According to r²SCAN+rVV10, AgCuHgSnTe4 (#82) has a phonon band center of 104 cm⁻¹, a θD (from mean phonon frequency) of 200 K, a widest phononic band gap of 18 cm⁻¹, a zero-point vibrational energy of 19.3 meV per atom and a heat capacity per unit mass at constant volume and 298 K of 0.194 J g⁻¹ K⁻¹.

According to r2SCAN, AlB2-type hafnium diboride has an average phonon frequency of the Hf atoms of 172 cm⁻¹ and an average phonon frequency of the B atoms of 634 cm⁻¹.

At the r²SCAN+U level, CaMoSiO5 (#15) shows an average phonon frequency of the Ca atoms of 183 cm⁻¹, an average phonon frequency of the Mo atoms of 249 cm⁻¹, an average phonon frequency of the Si atoms of 579 cm⁻¹ and an average phonon frequency of the O atoms of 465 cm⁻¹.

At the r2SCAN level, Ag2PdCr2S6 (#12) shows an average phonon frequency of the Ag atoms of 79 cm⁻¹, an average phonon frequency of the Pd atoms of 195 cm⁻¹, an average phonon frequency of the Cr atoms of 232 cm⁻¹ and an average phonon frequency of the S atoms of 276 cm⁻¹.

At the r2SCAN level, CaS2O7 (calcium pyrosulfate) (#2) shows an average phonon frequency of the Ca atoms of 219 cm⁻¹, an average phonon frequency of the S atoms of 676 cm⁻¹ and an average phonon frequency of the O atoms of 510 cm⁻¹.

According to r2SCAN, CuAuF6 (R-3) has an average phonon frequency of the Cu atoms of 260 cm⁻¹, an average phonon frequency of the Au atoms of 155 cm⁻¹ and an average phonon frequency of the F atoms of 278 cm⁻¹.

At the r2SCAN level, Cs2BiWO4(PO4) (#73) shows an average phonon frequency of the Cs atoms of 65 cm⁻¹, an average phonon frequency of the Bi atoms of 95 cm⁻¹, an average phonon frequency of the W atoms of 187 cm⁻¹, an average phonon frequency of the P atoms of 621 cm⁻¹ and an average phonon frequency of the O atoms of 445 cm⁻¹.

At the r²SCAN+U level, NiP2O7 (P21) shows an average phonon frequency of the Ni atoms of 353 cm⁻¹, an average phonon frequency of the P atoms of 609 cm⁻¹ and an average phonon frequency of the O atoms of 533 cm⁻¹.

According to r2SCAN, Ba4Hf3TiO12 (Amm2) has an average phonon frequency of the Ba atoms of 105 cm⁻¹, an average phonon frequency of the Hf atoms of 167 cm⁻¹, an average phonon frequency of the Ti atoms of 321 cm⁻¹ and an average phonon frequency of the O atoms of 380 cm⁻¹.

According to r²SCAN+U, tetragonal strontium nickel molybdate has an average phonon frequency of the Sr atoms of 125 cm⁻¹, an average phonon frequency of the Ni atoms of 228 cm⁻¹, an average phonon frequency of the Mo atoms of 276 cm⁻¹ and an average phonon frequency of the O atoms of 411 cm⁻¹.

At the r2SCAN level, Cu2CdSiSe2S2 (#42) shows an average phonon frequency of the Cu atoms of 113 cm⁻¹, an average phonon frequency of the Cd atoms of 95 cm⁻¹, an average phonon frequency of the Si atoms of 363 cm⁻¹, an average phonon frequency of the Se atoms of 163 cm⁻¹ and an average phonon frequency of the S atoms of 270 cm⁻¹.

According to r²SCAN+U, Ca2FeTaO6 (P21/c) has an average phonon frequency of the Ca atoms of 211 cm⁻¹, an average phonon frequency of the Fe atoms of 248 cm⁻¹, an average phonon frequency of the Ta atoms of 180 cm⁻¹ and an average phonon frequency of the O atoms of 421 cm⁻¹.

According to r2SCAN, Ba2Ge (#62) has an average phonon frequency of the Ba atoms of 68 cm⁻¹ and an average phonon frequency of the Ge atoms of 102 cm⁻¹.

According to r2SCAN, KBe2(BO3)F2 (KBBF) (#167) has an average phonon frequency of the K atoms of 113 cm⁻¹, an average phonon frequency of the Be atoms of 711 cm⁻¹, an average phonon frequency of the B atoms of 941 cm⁻¹, an average phonon frequency of the O atoms of 573 cm⁻¹ and an average phonon frequency of the F atoms of 275 cm⁻¹.

According to r2SCAN, BaLa(BO3)2 (#15) has a phonon band center of 426 cm⁻¹, a θD (from mean phonon frequency) of 818 K, a widest phononic band gap of 250 cm⁻¹, a zero-point vibrational energy of 79.3 meV per atom and a heat capacity per unit mass at constant volume and 298 K of 0.451 J g⁻¹ K⁻¹.

According to r2SCAN, YAM (YAM) has an average phonon frequency of the Y atoms of 185 cm⁻¹, an average phonon frequency of the Al atoms of 497 cm⁻¹ and an average phonon frequency of the O atoms of 437 cm⁻¹.

At the r2SCAN level, K2Na3P3O10 (#15) shows an average phonon frequency of the K atoms of 130 cm⁻¹, an average phonon frequency of the Na atoms of 179 cm⁻¹, an average phonon frequency of the P atoms of 634 cm⁻¹ and an average phonon frequency of the O atoms of 497 cm⁻¹.

At the r2SCAN level, Zn2SiS4 (I-42m) shows an average phonon frequency of the Zn atoms of 146 cm⁻¹, an average phonon frequency of the Si atoms of 398 cm⁻¹ and an average phonon frequency of the S atoms of 272 cm⁻¹.

At the r²SCAN+rVV10 level, Sr4SeS3 (C2/m) shows an average phonon frequency of the Sr atoms of 122 cm⁻¹, an average phonon frequency of the Se atoms of 130 cm⁻¹ and an average phonon frequency of the S atoms of 199 cm⁻¹.

According to r2SCAN, SrMo2O4(AsO4)2 (#14) has an average phonon frequency of the Sr atoms of 96 cm⁻¹, an average phonon frequency of the Mo atoms of 273 cm⁻¹, an average phonon frequency of the As atoms of 330 cm⁻¹ and an average phonon frequency of the O atoms of 465 cm⁻¹.

According to r2SCAN, ZnBeGe2N4 (#82) has an average phonon frequency of the Zn atoms of 207 cm⁻¹, an average phonon frequency of the Be atoms of 560 cm⁻¹, an average phonon frequency of the Ge atoms of 284 cm⁻¹ and an average phonon frequency of the N atoms of 613 cm⁻¹.

According to r²SCAN+rVV10, Cu2SiTe3 (#9) has an average phonon frequency of the Cu atoms of 132 cm⁻¹, an average phonon frequency of the Si atoms of 300 cm⁻¹ and an average phonon frequency of the Te atoms of 119 cm⁻¹.

At the r²SCAN+rVV10 level, WMoTe2Se2 (#187) shows an average phonon frequency of the W atoms of 156 cm⁻¹, an average phonon frequency of the Mo atoms of 215 cm⁻¹, an average phonon frequency of the Te atoms of 143 cm⁻¹ and an average phonon frequency of the Se atoms of 192 cm⁻¹.

In the lab, Mg2Sn (Fm-3m) shows a Debye temperature of 240 K (300 K). At the r2SCAN level, cubic magnesium stannide shows a phonon band center of 167 cm⁻¹, a θD (from mean phonon frequency) of 319 K, a widest phononic band gap of 25 cm⁻¹, a zero-point vibrational energy of 31.0 meV per atom and a heat capacity per unit mass at constant volume and 298 K of 0.421 J g⁻¹ K⁻¹.